We ran PBEsol + Boltzmann transport with a constant mean free path on LuAuIn in No. 189 (after r2SCAN structural relaxation) (remark: the same calculation in r2SCAN missed its lab check; so anisotropic that a polycrystal's value can lie far from the mean) and found that its apparent carrier density from the size of the mean Hall coefficient at 295 K is 0.353 ×10²² cm⁻³ and its Hall mobility at 295 K per nm of mean free path is 7.42 cm²/(V s).

When a Si atom (bonded to 1 P at 2.29 Å, 2 Si at 2.37 to 2.38 Å and 1 Ge at 2.40 Å; bonded to the added P; 1.8 Å into the Si0.75Ge0.25 from the Si0.75Ge0.25/SiO2 interface at the channel's upper face) at a Si dangling bond (backed by one Ge, one O and one Si) with P in place of the Si (charge 0; 0.5 Å into the Si0.75Ge0.25 from the Si0.75Ge0.25/SiO2 interface at the channel's upper face) in a stack of HfO2/SiO2 on Si0.75Ge0.25(001) strained to Si is calculated with r2SCAN ΔSCF on HSE06 geometries (remark: atoms' shifts narrowly missed their lab check; one small model of the interface; the alloy is an ordered stand-in; the frozen core made Si's shifts 12% too large in test molecules), the core-level Si 2p binding-energy shift (relative to the mean line inside the Si0.75Ge0.25 without the defect) is 0.11 eV.

When polar orthorhombic (Pca21) HfO2 (stress-free, uniform polarization reversal with oxygen crossing the cation planes, through Pbcm) is calculated with LDA (remark: the same calculation in r2SCAN+rVV10 missed its lab check; real films switch at far lower fields), the intrinsic coercive field from the path's steepest slope (forward) is 18.3 MV/cm and the intrinsic coercive field from the path's steepest slope (backward) is 18.2 MV/cm.

When a Zn atom (bonded to 4 O; 3.58 Å from the defect) at an O vacancy (charge +2; the missing O was bonded to 2 In and 2 Zn; nearest metals In at 2.4 Å, Zn at 2.4 Å, In at 2.4 Å, Zn at 2.5 Å and Zn at 3.2 Å) in a-InGaZnO<sub>4</sub> (cooling rate 270 K/ps) is calculated with LAK on r2SCAN geometries (remark: such values missed their lab check; a learned potential made the glass; the sign means little, as η is near 1), the quadrupole coupling C_Q of ⁶⁷Zn is -23.2 MHz.